GGA-PBEsol gives a Tl(Ga) center in InGa4Bi intermetallic [#216] (25% Tl) an a of 8.402 Å, an average nearest-neighbor distance at the 6-coordinate dopant site of 3.168 Å and a per-atom volume change ΔV/V0 of 12.07 %.

r²SCAN gives SrNiSn2Ge (strontium nickel tin germanide) [#107] an a of 4.621 Å and a c of 10.58 Å.

r²SCAN predicts that ScAgP2O7 [#5] has an a of 6.813 Å, a b-axis lattice constant of 8.518 Å and a c of 4.668 Å.

HSE gives Cs2Cd2SPo2 [C2/m] an a of 15.04 Å, a b-axis lattice constant of 4.778 Å, a c of 9.212 Å, a ρ_calc of 5.546 g/cm3, an average nearest-neighbor distance ⟨dNN⟩ of 2.905 Å and a conventional unit cell angle β of 121.7 degrees.

r²SCAN predicts that a Sn(In) center in Yb3InC (ytterbium indium carbide) [#221] (1 in 8) (remark: doubtful) has an a of 4.881 Å and an average nearest-neighbor distance at the 12-coordinate dopant site of 3.420 Å.

r²SCAN gives a Fe(Mg) center in Ca3MgN (calcium magnesium nitride) [#221] (1 in 8) an a of 4.986 Å and an average nearest-neighbor distance at the 12-coordinate dopant site of 3.475 Å.

r²SCAN gives an Ag(Pd) center (13-fold site) in Pd6Sn2Te (palladium tin telluride) [#189] (1 in 18) an a of 7.506 Å, a c of 3.230 Å, an average nearest-neighbor distance at the 13-coordinate dopant site of 2.996 Å and a per-atom volume change ΔV/V0 of 0.857 %.

r²SCAN predicts that Zn substituting for Ga (site 1 of 2) in InGa3Al2As6 [C2] (1 in 12) has an a of 12.81 Å, a b-axis lattice constant of 5.752 Å, a c of 8.098 Å, an average nearest-neighbor distance at the 4-coordinate dopant site of 2.454 Å and a per-atom volume change ΔV/V0 of -0.120 %.